Simulation summary

rs-GaN with 4.17 cation% Zn and 4.17 cation% Zr, cell and ions relaxed to zero stress, single Ga$_{44}$Zn$_2$Zr$_2$N$_{48}$ SQS cell
functional: r2SCAN+rVV10
average Bader charge of Ga: 1.75 e
average Bader charge of Zr: 2.41 e
average Bader charge of Zn: 1.21 e
average Bader charge of N: -1.76 e

Cl⁻ formation via the gas-phase ion-pair process SbCl + e → Cl⁻ + Sb⁺ + e
functional: PBE0-D3(BJ)//ωB97X-D3(BJ)
remark: not checked against measurements; an atom's spin-orbit lowering may be too small
thermochemical onset at 0 K: 8.40 eV

single gas-phase pair of neutral Br and Hg atoms, lowest-energy state found, with respect to the isolated atoms
functional: scalar-relativistic PBE0
remark: not checked against measurements
energy relative to the separated atoms at R = 0.35 Å: 9573.9 eV
energy relative to the separated atoms at R = 0.4 Å: 6608.7 eV
energy relative to the separated atoms at R = 0.45 Å: 4662.8 eV
energy relative to the separated atoms at R = 0.5 Å: 3317.9 eV
energy relative to the separated atoms at R = 0.6 Å: 1770.3 eV
energy relative to the separated atoms at R = 0.7 Å: 1024.6 eV

LuSi [Cmcm], interstitial N
functional: RPBE
remark: not checked against measurements
defect formation energy relative to the lowest-energy N site at the Lu-rich limit where a native defect becomes spontaneous: 0.72 eV
defect formation energy relative to the lowest-energy N site at the Si-rich limit where a native defect becomes spontaneous: 0.00 eV
formation energy relative to the most stable N site, at the midpoint of the chemical potential range: 0.00 eV

the gas-phase dissociation SbH2(SMe) → SbH2 + SMe
functional: r2SCAN-D4//ωB97X-D3(BJ)
remark: not checked against measurements
bond cleavage energy at 0 K: 2.27 eV

amorphous 10:1:1 indium-gallium-zinc oxide, In atom (bonded to 6 O; 2.88 Å from the defect) at interstitial H (charge +1; as a hydroxyl; nearest metals In at 2.7 Å, In at 2.7 Å, In at 2.8 Å, In at 2.8 Å and In at 2.9 Å)
functional: HSE06 on r2SCAN geometries
remark: such values missed their lab check, which had only other elements; a learned potential made the glass
¹¹⁵In quadrupolar coupling constant C_Q: -297 MHz

single gas-phase pair of neutral H and Ir atoms, lowest-energy state found, with respect to the isolated atoms
functional: scalar-relativistic LDA
remark: not checked against measurements
energy relative to the separated atoms at R = 0.3 Å: 512.6 eV
energy relative to the separated atoms at R = 0.35 Å: 352.3 eV
energy relative to the separated atoms at R = 0.4 Å: 249.2 eV

intermediate in the gas-phase ligand metathesis MoF6 + AlCl3 → MoClF5 + AlCl2F, singlet, with both the old and the new bonds
functional: PBE0-D3(BJ)//ωB97X-D3(BJ)
remark: not checked against measurements
H$_{rel}$ (298 K, separated reactants as zero): -38.2 kJ mol⁻¹

substitutional Si at a site 3.0 Å below the Ru(10$\bar{1}$0) surface
functional: RPBE on rescaled rev-vdW-DF2 geometries
remark: the same calculation in rev-vdW-DF2 missed its lab check on pure metals
energy to replace one ruthenium atom with silicon using the elemental solids as reservoirs: -0.27 eV
E$_{segr}$ from a like site at 4.6 Å depth to this site (negative if exothermic): 0.09 eV

gaseous InH2Ph, name: dihydrido(phenyl)indium
functional: binary-encounter-Bethe (BEB) theory on Hartree-Fock orbitals with an ωB97M-V threshold
remark: not checked against measurements
maximum total electron-impact ionization cross section: 17.3 Å²
peak position of the electron-impact ionization cross section: 73 eV

amorphous 4:2:3 indium-gallium-zinc oxide, In atom (bonded to 6 O; to 5 O without the defect; 4.00 Å from the defect) at an O vacancy holding two H (charge 0; as two H on metals; the missing O was bonded to 3 In; nearest metals In at 2.0 Å, In at 2.2 Å, In at 2.3 Å, Ga at 3.0 Å and Zn at 3.1 Å)
functional: r2SCAN
remark: such values missed their lab check, which had only other elements; a learned potential made the glass
¹¹⁵In quadrupolar coupling constant C_Q: -284 MHz
asymmetry parameter η of the electric field gradient tensor: 0.67

Si$_{0.5}$Ge$_{0.5}$(100) passivated with OH on the Si end and H on the Ge end of every dimer, switching sides from one dimer to the next in the row, O atom (in C2H4O2; bonded to C, and to Si of the surface) of reacted acetic acid (inserted into a surface Ge-Si bond), areal coverage of 0.82 per square nanometer
functional: PBEsol ΔSCF on r2SCAN+rVV10 geometries
remark: one random arrangement of the alloy; other products may be lower
E$_B$(O 1s) (adsorbate-free surface E$_{vac}$ = 0, calibrated to one experimental line): 536.33 eV